Cu$_{2}$Au$_{3}$Zn$_{4}$ (C2/m) by DFT-r2SCAN → Cu 3d PDOS at E$_{F}$ (states/eV/Cu atom) 0.10, Au 5d PDOS at E$_{F}$ (states/eV/Au atom) 0.061, Zn 3d PDOS at E$_{F}$ (states/eV/Zn atom) 0.006
NaAgPo (P4/nmm) by DFT-HSE06 → calculated smallest direct band-gap energy E$_{g}$,dir 0.27 eV, calculated electronic band gap E$_{g}$ with SOC included 0.00 eV
TaV$_{4}$B$_{6}$ (Cmmm) by DFT-r2SCAN → plasma energy ħω_p 4.17 eV, Fermi velocity v$_{F}$ (rms) 4.32 ×10⁵ m/s, interconnect figure of merit ρλ 13.0 ×10⁻¹⁶ Ω m², minimum plasma energy ħω_p 3.73 eV, ω$_{p}$,max 4.59 eV, ρλ along the most favorable axis 11.5 ×10⁻¹⁶ Ω m²
MgIr3P2 (C2/m) by DFT-r2SCAN → reflectance (λ = 450 nm) 44 %, reflectance (λ = 550 nm) 46 %, reflectance (λ = 633 nm) 49 %, reflectance (λ = 650 nm) 49 %
Bi(HSeO3)(SeO3) (Cmc21) by r2SCAN+rVV10 shifted to the HSE06 gap → static refractive index n(0) 1.86, ion-clamped dielectric constant 3.47, refractive index at 589 nm 1.90, birefringence in the long-wavelength limit 0.129, optical anisotropy Δn (589 nm) 0.142, Abbe number 30
Ba$_{2}$Au$_{4}$Zn$_{3}$Al (P-4m2) by DFT-r2SCAN → unscreened Drude plasma energy 3.99 eV, minimum unscreened ħω_p over polarizations 3.28 eV, lowest plasmon frequency 7.96 eV, −ε$_{1}$/ε$_{2}$ at 633 nm 0.63, opaque-surface solar absorptance α$_{sol}$ 33 %, T$_{lum}$ (film thickness 10 nm) 25 %
CaY (R-3m) by DFT-r2SCAN → plasma energy ħω_p 2.42 eV, Fermi velocity v$_{F}$ (rms) 3.26 ×10⁵ m/s, interconnect figure of merit ρλ 29.3 ×10⁻¹⁶ Ω m², minimum plasma energy ħω_p 2.17 eV, ω$_{p}$,max 2.54 eV, ρλ along the most favorable axis 27.1 ×10⁻¹⁶ Ω m²
TlFe2PdBr8 (Cm) by r2SCAN+U+rVV10 → hull distance 98 meV/atom, mass per unit volume 4.86 g cm⁻³, E$_{form}$ (SOC) -0.598 eV atom⁻¹
PaSn4S7 (Cm) by r2SCAN+rVV10 → worst-axis ρ$_{0λ}$ 255 ×10⁻¹⁶ Ω m²
CaRu$_{2}$C$_{2}$ (I4/mmm) by DFT-r2SCAN → rigidity modulus 52.7 GPa, E 137 GPa, Poisson's ratio 0.30, mass per unit volume 6.21 g cm⁻³, bulk modulus 105 GPa, A^U 5.9
BaSnTeO$_{6}$ (P312) by r2SCAN shifted to the HSE06 gap → threshold energy for direct absorption of 1 per micrometer 5.24 eV, calculated absorption edge offset above E$_{g}$ 0.66 eV, threshold energy for direct absorption of 10 per micrometer 5.59 eV, α at 589 nm (direct transitions only) 0.00 per μm, ideal solar cell efficiency η (thickness L = 0.5 μm, direct absorption) 0.0 %
cesium hexachloroosmate (I4/mmm) by r2SCAN+rVV10 → atomic volume 28.9 A^3/atom